We ran r²SCAN molecular dynamics on one impact of a neutral 35 eV Ar atom on structurally rearranged amorphous Si3N4 surface bearing NH2 and NH groups (normal incidence, impact line 1.12 Å from a N atom 4.2 Å below the top and 0.41 Å from a Si atom 5.2 Å below the top, slab at 0 K) (remark: not checked against measurements; one trajectory, not a mean; a learned potential made the glass) and found that its kinetic energy of the reflected Ar is 3.06 eV, its share of its energy that the reflected Ar keeps is 8.7 %, its exit angle of the reflected Ar (from the normal) is 12 degrees and its scattering angle of the reflected Ar (from its incident direction) is 168 degrees. We ran transition-state theory on r²SCAN+rVV10 on the reaction O-ZrCl3* + H2O → O-ZrCl2(OH)* + HCl (co-reactant's ligand exchange; following O-H* + ZrCl4 → O-ZrCl3* + HCl; the grafted Zr is bonded to one O and two OH of the surface) on hydroxylated α-Al2O3(0001), with 15.3 bridging OH per nm² (1.37 nm² cell) (remark: this method missed its lab check on barriers; the products lie above the transition state) and found that its log10 of the rate constant of crossing the barrier in s⁻¹ (from the adsorbed state, 300 °C) is 7.6 and its log10 of the rate constant of crossing the barrier in s⁻¹ (from the adsorbed state, 400 °C) is 8.5. When the band of the symmetric Si-C stretch of CH3 bonded to Si (one mode per cell) on amorphous SiO2 with 4.1 Si-CH3 per nm² (1.5 nm² surface cell) is calculated with PBEsol (remark: not checked against measurements; one small patch, and a learned potential made the glass; less sure, as it couples to atoms that were held), the infrared intensity (per cell, field normal to the surface) is 2.5 km/mol. When a shorted capacitor of wurtzite Al0.67Sc0.33N (0001) between Pt(111) electrodes (8 cation planes thick, ordered alloy with zigzag chains of the rarer cation, fcc Pt strained to fit the film, abrupt single-domain model, with Ru in place of the metal of the electrode's first plane at its top interface, polarized toward the top interface, planes counted from the interface that the polarization points away from) is calculated with r²SCAN+rVV10 (remark: not checked against measurements), the density of states at the Fermi level in cation plane 7 is 0.0076 per eV per cation and the density of states at the Fermi level in cation plane 8 is 0.051 per eV per cation. We ran r²SCAN+rVV10 on the reaction O-Ti(NMe2)3* + H2O → O-Ti(NMe2)2(OH)* + HNMe2 (co-reactant's ligand exchange; following O-H* + Ti(NMe2)4 → O-Ti(NMe2)3* + HNMe2; the grafted Ti is bonded to two O and one OH of the surface) on amorphous Ta2O5 with 4.7 OH per nm² (1.27 nm² cell) (remark: not checked against measurements; one patch of a glass that a learned potential made; other bonds change too) and found that its reaction energy (from the separated reactants to the separated products) is -0.32 eV, its reaction energy (from the separated reactants to the adsorbed products, before desorption) is -1.06 eV and its desorption energy of the gaseous product is 0.74 eV. We ran r²SCAN+rVV10//rev-vdW-DF2 on the elementary step MoO2Cl2* → MoOCl2* + O* on the Si termination of Mo3Si(110) at 7.4 nm⁻² Cl precoverage (supercell area of 1.35 nm²) (remark: the same calculation in rev-vdW-DF2 missed its lab check on clean surfaces' barriers; the layer rearranges into a higher form than its reference, and a lower one may exist; any barrier to entering the layer is left out) and found that its energy of the transition state relative to the gas-phase reactant is -0.91 eV. When V_O with added N near the a-Al2O3/a-InGa3Zn2O8 interface (in the amorphous Al2O3, 1.2 Å away from interface 1) is calculated with TASK (remark: one site in one model; a metastable level in HSE06; the passivant doesn't stay bonded at the defect; includes a wider rearrangement of the stack; an unsure charge correction; the same calculation in HSE06 missed its lab check), the transition level above valence band of amorphous InGa3Zn2O8 (+4/+3) is 1.10 eV. We ran CCSD(T)//ωB97X-D3(BJ) on the gas-phase reaction PtF6 + PH3 → Pt(PH2)F5 + HF (remark: the same calculation in ωB97M-V missed its lab check on transition metals' reaction enthalpies; a species has a lower, rearranged form; strong spin-orbit coupling is left out; a species is a high-lying triplet, not what would really form) and found that its reaction enthalpy at 298 K is -251.4 kJ/mol. We ran HSE06//r²SCAN+rVV10 on the reaction HCl(g) → HCl(surface, split or whole) on (0001)-oriented AlN with NH2 (θ = 0.75) and NH3 (θ = 0.25) preadsorbed on separate top Al atoms, plus HCl adsorbed at an areal density of 8.0 × 10¹⁴ cm⁻² (1.00 nm² supercell) (remark: not checked against measurements; the polar slab has an unscreened field) and found that its mean reaction energy (from zero up to this coverage) is -1.24 eV and its mean reaction energy (from 6.0 per nm² up to this coverage) is -1.33 eV. We ran r2SCAN on the complex formed by a Mo atom occupying an In lattice site and a N atom occupying an O lattice site in bixbyite In2O3 (space group Ia-3) (charge +1, C1 symmetry, local vibrational mode: the 2nd highest of 2, in a phonon gap) (remark: may lie within the host's longitudinal optical band) and found that its share of the mode's kinetic energy (on the defect's N) is 0.14, its share of the mode's kinetic energy (on a Mo 1.78 Å from the defect's N) is 0.14, its share of the mode's kinetic energy (on a nearby O) is 0.09 and its share of the mode's kinetic energy (on an In 2.44 Å from the defect's N) is 0.03. We ran r2SCAN on S diffusion along the Σ7 (321)[-111] symmetric tilt grain boundary in fcc Cu (remark: this method missed its lab check) and found that its activation energy including any defect formation (along [-111]) is 1.24 eV and its activation energy including any defect formation (along [1-45]) is 1.24 eV. We ran harmonic transition-state theory on RPBE//rev-vdW-DF2 on the surface reaction Pt(C2H5)F5* + H* ⟶ PtF5* + C2H6* on the Pt(111) slab (remark: only an estimate, as no saddle converged) and found that its log10 of the forward rate constant in s⁻¹ (200 °C, per site at unit coverages) is -5.5, its log10 of the forward rate constant in s⁻¹ (300 °C, per site at unit coverages) is -2.1, its log10 of the forward rate constant in s⁻¹ (400 °C, per site at unit coverages) is 0.3 and its log10 of the backward rate constant in s⁻¹ (300 °C, per site at unit coverages) is -0.1. We ran HSE06 on the complex formed by a La atom occupying a Hf lattice site and a Ta atom occupying a Hf lattice site in ferroelectric orthorhombic HfO2 (charge +1, spin 1/2, about C1 symmetry, nucleus: O with 1 O at 2.07 Å and 4 Hf at 2.19 to 2.32 Å, 2.07 Å from the atom with the most spin) (remark: a lower, rearranged state exists; the electron may be partly the host's own) and found that its isotropic ¹⁷O hyperfine coupling a is -71.5 MHz, its axial ¹⁷O hyperfine coupling b (A∥ = a + 2b) is -66.4 MHz, its quadrupole coupling eQVzz/h of ¹⁷O is -6.44 MHz, its field-gradient asymmetry η is 0.23, its net spin on the atom (in its Voronoi cell) is 0.404 electrons and its net s spin on the atom (in its PAW sphere) is 0.011 electrons. When the reaction Al(C2H5)(Cp)* → Al(C2H5)* + (Cp)* on Al-terminated Ni2Al3(10-11) is calculated with optB88-vdW//rev-vdW-DF2 (remark: the same calculation in rev-vdW-DF2 missed its lab check; an adsorbate's ring lies on the surface, and has nearly left its metal; the saddle has no imaginary mode on a rigid slab), the activation barrier from the adsorbed reactant is 0.00 eV. When tetragonal (P42/nmc) HfO2 with Gd on 6.25% of the cation sites and compensating vacancies on 1.56% of the O sites (clamped to the polar phase's (111) plane at +2% biaxial strain, in its own lowest orientation, one quasi-random Hf30Gd2O63 cell) is calculated with HSE06 on r²SCAN+rVV10 geometries (remark: the same calculation in r2SCAN+rVV10 missed its lab check; the tetragonal cell is distorted, and is tetragonal only on average), the energy relative to the polar Pca21 film is 12.3 meV per formula unit. We ran PBEsol on Zr-site Mo at an ⟨a⟩ edge dislocation of the prismatic slip system in Zr (space group P6_3/mmc) (b = 1/3⟨11-20⟩, line direction [0001], slip plane (1-100), one defect per 10.2 Å of dislocation line) and found that its distance from Mo to its nearest atom (in the bulk) is 2.86 Å and its Löwdin charge of Mo (in the bulk) is 0.08 e. When the Ia-3 phase of In2O3 in which lead substitutes for 6.25% of the indium atoms (1.9×10²¹ dopants per cm³) (charge-neutral periodic doping, site bonded to 6 oxygen atoms, cell fixed to the undoped r2SCAN lattice, dopant site symmetry 2, no spin-orbit interaction) is calculated with HSE06 on r²SCAN geometries (remark: not checked against measurements; another form is close in energy, and other methods may prefer it; a negative gap means that bands overlap; its carriers are neither clearly free nor bound), the calculated gap between the doped cell's filled and empty bands (at the sampled k-points) is -0.492 eV. We ran r2SCAN on polar orthorhombic (Pca21) ZrO2 with Nd on 6.25% of the cation sites and compensating vacancies on 1.56% of the O sites ((111) film at -2% biaxial strain, one quasi-random Zr30Nd2O63 cell, single domain, axis 1 the long one and 3 along the polarization as counted from fluorite) (remark: not checked against measurements) and found that its elastic constant C44 is 77 GPa, its elastic constant C55 is 69 GPa and its elastic constant C66 is 103 GPa. We ran transition-state theory on r²SCAN+rVV10 on the reaction PH3(g) + Cl* → PH2* + HCl(g) (exchange with a surface group; the molecule's H atom bonds to the surface group's Cl atom, and the rest of the molecule stays on the surface) at a surface Ga atom on otherwise clean GaP(001) 2×4 surface with mixed dimers (a neighbouring P is H-terminated, 2.36 nm² supercell) (remark: not checked against measurements; a lower path may exist; the barrier may be largely the molecule's release from another site; the products lie above the transition state) and found that its log10 of the rate of crossing the barrier in s⁻¹ (from the gas at 1 Torr, per free site, 400 °C) is -1.5, its log10 of the rate of crossing the barrier in s⁻¹ (from the gas at 1 Torr, per free site, 550 °C) is -0.7, its log10 of the rate of crossing the barrier in s⁻¹ (from the gas at 1 Torr, per free site, 700 °C) is -0.1, its log10 of the rate constant of crossing the barrier in s⁻¹ (from the adsorbed state, 400 °C) is 3.3, its log10 of the rate constant of crossing the barrier in s⁻¹ (from the adsorbed state, 550 °C) is 5.0 and its log10 of the rate constant of crossing the barrier in s⁻¹ (from the adsorbed state, 700 °C) is 6.1. When V_O with 2 N substituting for 2 adjacent O, near the amorphous La2O3/amorphous SiO2 interface (in the amorphous La2O3, 1.8 Å away from interface 1) is calculated with HSE06 (remark: one site in one model; involves a charge at which two N have bonded as N2 or its anion), the net spin moment (charge state +6) is 0.00 μB. When the complex formed by a Ge atom occupying a La lattice site and a La monovacancy in hexagonal La2O3 (space group P-3m1) (charge -2, atom: Ge with 4 O at 1.76 to 1.80 Å, part of the defect) is calculated with PBEsol ΔSCF on r²SCAN geometries (remark: such values missed their lab check), the core-level Ge 2p binding-energy shift (relative to Ge on La's site at charge +1) is -0.48 eV. When an In atom (neighbours O at 2.07, 2.11, 2.12, 2.14 and 2.53 Å; nearest metal Ga at 3.05 Å; 4.14 Å from the defect) at an O vacancy with one H 2.1 Å away (charge 0; as H on metal; the missing O was bonded to 1 In, 1 Ga and 2 Zn; the metals nearest to the vacant site are Zn at 1.6 Å, Zn at 1.9 Å, In at 2.2 Å, Ga at 3.0 Å and Ga at 3.5 Å) in amorphous In-Ga-Zn oxide (In:Ga:Zn = 1:1:2) is calculated with LAK on r²SCAN geometries (remark: not checked against measurements; a learned potential made the glass; it may ionize in a larger cell; the isotropic part lacks core polarization; this form is never the stable one in HSE06), the isotropic ¹¹⁵In hyperfine coupling is 73.0 MHz, the principal ¹¹⁵In hyperfine value (smallest in size) is 71.0 MHz, the principal ¹¹⁵In hyperfine value (middle in size) is 72.0 MHz and the principal ¹¹⁵In hyperfine value (largest in size) is 77.0 MHz. We ran rev-vdW-DF2 on AbC/CbA-stacked PtSSe over SnS2 (S, Pt and Se planes from the bottom up) (stacking sequence read from the bottom up, capital letters denote anions, lattice-matched by strain) (remark: not checked against measurements) and found that its electrostatic potential step (vacuum above minus below) is 652.2 mV. We ran HSE06 ΔSCF on r²SCAN+rVV10 geometries on a Cl atom (bonded to Mo, and to Ga of the surface; one of 2 alike) of intact adsorbed MoO2Cl2 on pristine (010) facet of β-phase Ga2O3 (surface coverage 0.73 nm⁻²) (remark: its lab check passed, but had no case like this; the surface is metastable, as it has a lower form; at best metastable, as a reacted form is lower) and found that its core-level Cl 2p3/2 binding energy (from the vacuum level of the adsorbate-free surface, calibrated to one measured line) is 204.68 eV. We ran r²SCAN ΔSCF on r²SCAN+rVV10 geometries on a surface Zr atom (bonded to 5 O, and to Cl of the adsorbate; 0.8 Å below the adsorbate-free surface's top heavy atom) beside the adsorbed product of the step TiCl3* → TiCl2* + Cl* (earlier: TiCl4 dissociates at its bond to Cl) on bare monoclinic ZrO2(-111) (coverage 0.75 per nm²) (remark: its lab check passed, but had no case like this; its calibration, in a metal, may not carry over; the product may have lower forms; less sure for a transition metal in a compound) and found that its core-level Zr 3d5/2 binding energy (from the vacuum level of the adsorbate-free surface, calibrated to one measured line) is 186.77 eV. We ran RPBE//rev-vdW-DF2 on RuO4 adsorbed on Ru/Si-terminated CsCl-type RuSi(110) precovered with 14.4 Si per nm² (supercell area of 0.97 nm²) (remark: the same calculation in rev-vdW-DF2 missed its lab check on clean surfaces; the surface itself rearranges; the layer rearranges into a higher form than its reference, and a lower one may exist; it may split as it lands) and found that its adsorption energy (negative if bound) is -6.28 eV and its change in adsorption energy from the clean surface (positive if weaker) is -3.13 eV. We ran r²SCAN+rVV10 on the reaction Si-O + HBr → Si-Br + H-O of one molecule with one Si-O bond in fluorine-doped silicate glass (SiOF) with 7 at% F (Si36F8O68 supercell) (one 1.62 Å bond taken as typical, in a 142° Si–O–Si linkage with 4 O on the attacked Si and 2 Si on the leaving-group O, once the product has formed) (remark: the glass is a bond-switching model) and found that its Bader charge of the attacked Si is 3.14 e, its Bader charge of the leaving O is -1.47 e, its Bader charge of the molecule's Br is -0.66 e and its Bader charge of the transferred H is 0.66 e. When a subsurface B interstitial in CoSi2(110) (Co/Si termination) (most stable subsurface site within 2.15 Å of the surface, 1.2 B per nm²) is calculated with BEEF-vdW on rescaled rev-vdW-DF2 geometries (remark: the same calculation in rev-vdW-DF2 missed its lab check on pure metals; a host atom moved far off its site), the absorption energy (B taken from gaseous BH3 minus 3/2 H2, negative if exothermic) is -0.01 eV and the energy relative to B on the surface is 0.07 eV. We ran r²SCAN-D4/SMD//B3LYP-D4 on the aqueous oxidation of the In-As bond of In(OH)2(H2O)-AsH2 (a cluster model of InAs) by H2O2 (4 further explicit waters, etchant at 1 mol/L, multistep oxidation) (remark: this method missed its lab check; B3LYP-D4 and ωB97M-V disagree, so the saddle may be misplaced; the metal has fewer neighbors than in many solids, so may react far more easily than its film; the metal may hold too few waters; ωB97M-V's barriers on metals are below measured ones) and found that its Gibbs energy barrier at 25 °C (largest rise from the reactants or any minimum reached first) is 72.5 kJ/mol and its log10 of the Eyring rate per bond in s⁻¹ (25 °C, 1 mol/L of etchant) is 0.1. When an O atom (neighbours Zn at 1.96 Å (which has 4 O), Zn at 2.01 Å (4 O), Zn at 2.03 Å (4 O), In at 2.14 Å (5 O)) in amorphous In-Zn-O with In:Zn = 1:3 (defect-free quenched configuration #7, spectral broadening 1 eV, measured ZnO peak used as the energy calibration standard) is calculated with r²SCAN with a full core hole (remark: not checked against measurements; a learned potential made the glass), the peak cross-section of the O K-edge absorption (1st of 3 peaks) is 1.24 Mb, the peak cross-section of the O K-edge absorption (2nd of 3 peaks) is 0.95 Mb and the peak cross-section of the O K-edge absorption (3rd of 3 peaks) is 0.48 Mb. When an O atom (bonded to 4 Zn; 3.07 Å from the defect) at an O vacancy holding one H (charge -1; as H on metal; the missing O was bonded to 2 Ga and 1 Zn; nearest metals Ga at 1.9 Å, Zn at 2.1 Å, Ga at 2.6 Å, Zn at 3.0 Å and Zn at 3.1 Å) in amorphous Ga-Zn oxide (Ga:Zn = 1:1) is calculated with r2SCAN (remark: not checked against measurements; a learned potential made the glass; metals trap two of the electrons; without the cell's charged background, about 0.2 eV higher per unit of positive charge; with the core hole its sign may differ), the initial-state O 1s binding-energy shift (relative to its element's mean in the defect-free film) is -0.51 eV and the initial-state O 1s binding-energy shift (relative to the same atom without the defect) is 0.07 eV. When an O atom (neighbours In at 2.14 Å (which has 6 O), In at 2.14 Å (5 O), Zn at 2.15 Å (5 O), In at 2.25 Å (6 O)) in amorphous In-Zn oxide (In:Zn = 5:1) (defect-free, quenched sample 6) is calculated with HSE06 ΔSCF on r²SCAN geometries (remark: not checked against measurements; a learned potential made the glass), the core-level O 1s binding-energy shift (relative to its element's mean in the defect-free film) is 0.01 eV.